First-principles data

1. Dy4TeSe5 in Fdd2, Mg on Dy's site: r2SCAN+rVV10, against HSE06's band edges (remark: 4f levels left out) Mg's acceptor level above the valence-band top 0.39 eV, defect's deepest level, from the nearer band edge 0.39 eV